First-principles data

With r2SCAN, we obtain for an O atom (bonded to 3 In and 1 Ga; 2.65 Å from the defect) at an O vacancy (charge 0; the missing O was bonded to 2 In and 1 Ga; nearest metals Ga at 1.6 Å, In at 1.7 Å, In at 2.5 Å, In at 3.5 Å and In at 3.5 Å) in amorphous InGaZnO4 (cooled at 270 K/ps) (remark: not checked against measurements; a learned potential made the glass; with the core hole its sign may differ) an initial-state O 1s binding-energy shift (relative to its element's mean in the defect-free film) of 0.18 eV and an initial-state O 1s binding-energy shift (relative to the same atom without the defect) of 0.20 eV.